First-principles data

Crystal & Space group & System & Method & Remark & Result \\
\hline
amorphous InGaZnO4 (cooled at 3 K/ps) & - & - & G0W0 from r2SCAN & a learned potential made the glass; larger cells give narrower gaps & calculated gap with tail states 3.06 eV \\
reaction SiI* + H* → HI* + Si* on Si-terminated tetragonal MoSi2(112) precovered with 7.3 Si per nm² & - & surface cell area 1.24 nm² & optB88-vdW//rev-vdW-DF2 & the same calculation in rev-vdW-DF2 missed its lab check on clean surfaces' barriers; an adsorbed state may be short-lived; the surface itself rearranges; the layer rearranges into a lower form than its reference; the search may have missed a lower arrangement of the layer; only an estimate, as no saddle converged & reverse activation barrier from the separately adsorbed products 1.15 eV \\
In-Ga-Zn oxide (amorphous, 5:1:3 metal atomic ratio) & - & O atom (bonded to 3 In and 1 Ga at 1.88 to 2.41 Å), defect-free, melt-quenched sample 1 & r2SCAN with semicore states & such values missed their lab check; a learned potential made the glass & quadrupole coupling C_Q of ¹⁷O 3.51 MHz \\
amorphous In-Ga-O with In:Ga = 3:1 & - & O atom (of a hydroxyl; neighbours Ga at 1.92 Å (which has 5 O), In at 2.14 Å (6 O), In at 2.25 Å (6 O); H at 1.021 Å; 1.02 Å from the defect) at interstitial H (charge +1; as a hydroxyl; nearest metals Ga at 2.4 Å, In at 2.5 Å, Ga at 2.5 Å, In at 2.5 Å and In at 2.6 Å), broadening of 1 eV, energy axis shifted so the ZnO peak matches experiment & r2SCAN with half a core hole & not checked against measurements; a learned potential made the glass; the structure isn't a minimum in HSE06 & peak cross-section of the O K-edge absorption (1st of 2 peaks) 0.66 Mb; peak cross-section of the O K-edge absorption (2nd of 2 peaks) 1.52 Mb \\
*SiCl2 → *SiCl + *Cl over Mo(111) & - & - & r2SCAN+rVV10//rev-vdW-DF2 & the same calculation in rev-vdW-DF2 missed its lab check; further bonds break past the saddle & activation barrier from the adsorbed reactant 0.11 eV; energy of the transition state relative to the gas-phase reactant -3.74 eV \\
second intermediate in the aqueous cleavage of the Si-O bond of SiF3-OSi(CH3)3 (a cluster model of a silylated oxide or low-k film) by water & - & 3 further explicit waters, in pure water, associative path; at this point: adduct & B3LYP-D4/C-PCM & - & Si-O distance (bond to the leaving group) 1.653 Å \\
theta-Al2O3 (001) slab model (space group C2/m, 6 cation layers, no substrate) & - & 2×1 slab supercell, top and bottom each binding 1 NH3 per 34 Å² cell, (hkl) in the 11.8 × 2.9 × 5.6 Å setting & one-shot HSE06 on r2SCAN+rVV10 orbitals and geometries & not checked against measurements & surface energy (mean of both faces, relative to the crystal and free NH3 at 0 K) 1.17 J/m2; energy relative to the bulk α (corundum, R-3c) phase and free NH3 at 0 K 253.0 meV per cation; energy of the crystal that it was cut from relative to the bulk α (corundum, R-3c) phase 45.1 meV per cation; energy change from the bare film (per NH3 taken up, negative if favorable) -2.522 eV \\
the reaction Ir(CH2CHCH2)3(g) + 9 NH3(g) → Ir(s) + 9 HCN(g) + 33/2 H2(g) & - & - & r2SCAN+rVV10//rev-vdW-DF2 & this method missed its lab check, putting depositions too far uphill & electronic reaction energy 20.44 eV; reaction free energy with each gas at 1 bar (200 °C) 6.95 eV; reaction free energy with each gas at 1 bar (300 °C) 4.91 eV; reaction free energy with each gas at 1 bar (400 °C) 2.82 eV \\
isolated slab of 6 cation layers cleaved from bulk rutile SnO2 (P42/mnm) along the (100) plane & - & both faces substituted, each with 2 × (NH instead of O) per 30 Å², 2×1 cell & one-shot HSE06 on r2SCAN+rVV10 orbitals and geometries & not checked against measurements; sensitive to the arrangement of H; a one-shot gap may be too wide; the k-mesh can miss a band edge & electron affinity (from the bulk band edge, face with the higher vacuum level) 5.22 eV; electron affinity (from the bulk band edge, face with the lower vacuum level) 4.17 eV \\
amorphous SiO2 surface bearing 4.1 OH groups per nm² & - & reaction O-H* + TaCl5 → O-TaCl4* + HCl at a full inhibitor layer of (dimethylamino)trimethylsilane (bound by SiMe3(NMe2) + H* → SiC3H9* + C2H7N; 2.8 per nm²), at a gas pressure of 10 Pa, in a 1.45 nm² simulation cell & transition-state theory on rev-vdW-DF2//r2SCAN+rVV10 & not checked against measurements; one patch of a glass that a learned potential made; the slab has a lower form; with estimated vibrations & log10 of the net rate per site in s⁻¹, ignoring competing reactions (250 °C) -16.3; log10 of the net rate per site in s⁻¹, ignoring competing reactions (400 °C) -12.4; log10 of the net rate per site in s⁻¹, ignoring competing reactions (550 °C) -9.8 \\
amorphous Si3N4 with 4.3 NH2 and 4.3 NH per nm² & - & BCl3 adsorbed, 1.16 nm² cell & transition-state theory on rev-vdW-DF2//r2SCAN+rVV10 & not checked against measurements; includes a surface proton's move; one patch of a glass that a learned potential made; the slab has a lower form & Arrhenius activation energy of molecular desorption (250 °C) 1.60 eV; log10 of the rate constant of molecular desorption in s⁻¹ (150 °C) -1.6; log10 of the rate constant of molecular desorption in s⁻¹ (250 °C) 2.0; log10 of the rate constant of molecular desorption in s⁻¹ (350 °C) 4.5; log10 of the rate constant of molecular desorption in s⁻¹ (450 °C) 6.2 \\
hexagonal Pd2Ge & P-62m & r2SCAN structure & hybrid DFT (HSE06) & - & ballistic conductance per area (across the (0001) plane) 0.509 ×10¹⁵ S/m²; ballistic conductance per area (across the (10-10) plane) 0.381 ×10¹⁵ S/m²; ballistic conductance per area (across the (11-20) plane) 0.382 ×10¹⁵ S/m²; ballistic conductance per area (across the (10-11) plane) 0.469 ×10¹⁵ S/m² \\